{"compound": "HCl on unpassivated CoSi2(111), Si-Co-Si trilayer-terminated", "system": "molecular adsorption, coverage 0.91 nm⁻²", "method": "rev-vdW-DF2", "remark": "not checked against measurements", "E_slab+ads − E_slab − E_ads,free [eV]": -0.21}
{"compound": "GeO2/Ge(001) stack (structure 2)", "system": "Ge atom (bonded to 4 O at 1.74 to 1.75 Å; 4.4 Å into the amorphous GeO2 from the interface) in a stack", "method": "PBEsol ΔSCF on HSE06 geometries", "remark": "atoms' shifts narrowly missed their lab check; one small model of the interface; includes this model's interface dipole", "Ge 2p binding energy shift relative to the average inside the Ge layer [eV]": 1.96, "Ge 2p binding-energy shift in the initial-state approximation, referenced to the mean line inside the germanium [eV]": 0.03, "ΔBE(Ge 2p) from final-state screening (vs. germanium interior average) [eV]": 1.93}